Calculated properties

With DFT (r2SCAN), we obtain for TiTaNb2C4 (R-3m) a V/N of 10.9 A^3/atom.

Calculations on LaCr7V6O18 (R3) with hybrid DFT (HSE06) yield a V/N of 10.2 A^3/atom.

With r2SCAN+rVV10, we obtain for Ta2Se5 (P21/m) a V/N of 22.5 A^3/atom.

Calculations on InSi6 (P-3m1) with DFT (r2SCAN) yield a V/N of 21.3 A^3/atom.

With r2SCAN+U, we obtain for Cu6B12O25 (P1) a V/N of 8.9 A^3/atom.

With r2SCAN+U, we obtain for Tl$_2$NiGeO$_4$ (P-1, no. 2) a V/N of 16.6 A^3/atom.

With DFT (r2SCAN), we obtain for ScGe$_3$N$_5$ (P2$_1$/m, no. 11) (non-spin-polarized) a V/N of 12.4 A^3/atom.

Calculations on FeCrTi$_2$Si$_2$O$_{10}$ (C2, no. 5) with r2SCAN+U yield a V/N of 11.3 A^3/atom.

With DFT (r2SCAN), we obtain for Ta$_5$Ge (P-3, no. 147) a V/N of 17.5 A^3/atom.

With r2SCAN+rVV10, we obtain for Pt$_2$Se (P2$_1$/m, no. 11) a V/N of 18.2 A^3/atom.

Calculations on Cs$_2$TlNiCl$_6$ (P4/mmm, no. 123) with r2SCAN+rVV10 yield a V/N of 27.6 A^3/atom.

Calculations on MgPO$_4$ (P-1, no. 2) (non-spin-polarized) with r2SCAN+U yield a V/N of 11.3 A^3/atom.